Calculated properties

[DFT (r2SCAN)] Ta₂V₃N₅ in P6̄m2: theoretical density = 10.23 g cm⁻³, mean nearest-neighbor separation = 2.111 Å, unit cell dimension a = 2.831 Å, c-axis lattice parameter = 13.67 Å, mean distance between the vanadium site and the 6 closest atoms = 2.091 Å
[SOGGA] Sr2PdPtP2 in Pc: volume per atom = 20.8 Å³/atom
[LDA (VWN)] HfZr3N4 in Pmmm: mean density of states in a window of roughly ±0.2 eV centred on EF = 0.308 states/eV per atom
[PET-OMAD-S (machine-learned potential)] Y₃AlN in Pm3̄m, -0.8% biaxial strain in the (111) plane: volume per atom = 20.9 Å³/atom
[DFT (LDA)] AlNiCu4 in P4/mmm (remark: doubtful: it relaxed to a cell whose proportions differ from the given one's by over 8%): volume per atom = 11.3 Å³/atom
[r2SCAN+D3(BJ)] AsSe4SF in P1: B0 = 13 GPa
[WC] TaZrWSi₆ in Fmm2: mean density of states in a window of roughly ±0.2 eV centred on EF = 0.229 states/eV per atom
[DFT (r2SCAN)] ZnSnAsSb in I2₁2₁2₁ (remark: without LO-TO splitting): highest phonon wavenumber at q = 0 (without LO–TO splitting) = 216 1/cm
[DFT-PBEsol] Y₂Rh₂Sb in Immm: formation energy per atom = -0.91 eV atom⁻¹
[DFT (LDA)] SnSi4C5 in Imm2: hole eff. mass (directional harmonic avg.) = 0.589 m₀
[AM05] W₃Mo₅ in P4̄m2: theoretical band gap = 0.00 eV
[DFT-PBEsol] orthorhombic-I HfO₂: minimum optical phonon frequency ω_min at the Γ point (imaginary modes negative) = 80.09 1/cm, mean electronic dielectric constant ε∞ = 5.163, zero-frequency electronic refractive index (directional average) = 2.272 [measured: HfO2 (phase not stated): electronic permittivity 4 (refractive index squared), refractive index 2.08 (at 600 nm, 298 K)]
[DFT-PBEsol] BaBe₂P₂ in I4/mmm: formation energy per atom = -0.75 eV atom⁻¹
[hybrid DFT (HSE06)] Hf3PtS3Se5 in P3m1: conduction-band effective mass = 0.55 m₀
[HSEsol] ScSn₂ in Cmcm: B0 = 75 GPa
[DFT-PBEsol] Rb₂K₂BeP₂ in R3̄m: single-crystal elastic constant C33 = 42.85 GPa, single-crystal elastic constant C44 = 3.58 GPa, highest Gamma-point phonon wavenumber of the calculated cell = 856.8 1/cm, VRH Poisson's ratio = 0.322, longitudinal sound velocity vl (polycrystalline) = 3.479 km/s, transverse acoustic velocity vT in polycrystalline form = 1.785 km/s
[DFT (r2SCAN)] TiPtNiZn in I-4m2, -2.25% uniaxial strain along [100] (remark: without LO-TO splitting): highest phonon wavenumber at q = 0 (without LO–TO splitting) = 283 1/cm
[DFT (r2SCAN)] PtIn₂ in Fm3̄m: highest Gamma-point phonon wavenumber of the calculated cell = 163.8 1/cm
[DFT-PBEsol] Cd₃Zn₃S₄Se₂ in P3m1 (remark: doubtful): static dielectric constant κ = 9.8
[hybrid DFT (HSE06)] Na2TeBr4I2 in I4/m: formation energy per atom = -0.90 eV atom⁻¹
[DFT-PBEsol] Cd₄HgSSe₄ in R3m, +0.8% biaxial strain in the (0001) plane: minimum optical phonon frequency ω_min at the Γ point (imaginary modes negative) = 20.44 1/cm
[AM05] La2NCl in R-3m: mean density of states in a window of roughly ±0.2 eV centred on EF = 0.299 states/eV per atom, average vF = 3.972 10⁵ m/s
[DFT (r2SCAN)] Ca₂AgZn₃ in R3̄m: formation energy per atom = -0.28 eV atom⁻¹
[DFT (LDA)] PtS in P42/mmc: theoretical smallest valence-to-conduction band gap at the same k-point = 0.498 eV [measured: band gap 0.64 eV (thermal gap)]
[DFT (r2SCAN)] Pb₂Si₃C₄Ge in I4̄m2: theoretical density = 6.781 g cm⁻³, mean nearest-neighbor separation = 2.063 Å, unit cell dimension a = 3.465 Å, c-axis lattice parameter = 25.26 Å, mean distance between the lead site and the 4 closest atoms = 2.270 Å
[r2SCAN+rVV10] MnRh₂In in R3̄m: net spin moment = 0.00 μ_B/atom
[N12-SX] CO₂ in C222₁: theoretical smallest valence-to-conduction band gap at the same k-point = 9.488 eV
[N12] CdZnSSe in P4̄m2: minimum optical phonon frequency ω_min at the Γ point (imaginary modes negative) = 26.99 1/cm
[DSH] CaO2 in Immm: theoretical smallest valence-to-conduction band gap at the same k-point = 6.917 eV
[DFT (r2SCAN)] Hg₂Ge₂Bi₃As in C2 (remark: without LO-TO splitting): highest phonon wavenumber at q = 0 (without LO–TO splitting) = 221 1/cm
[DFT-PBEsol] infinite-layer SrCuO₂ in P4/mmm, +3.6% uniaxial strain along [110]: bulk resistivity at room temperature = 13.2 μΩ·cm
[hybrid DFT (HSE06)] YAlSi in Cmcm: formation energy per atom = -0.52 eV atom⁻¹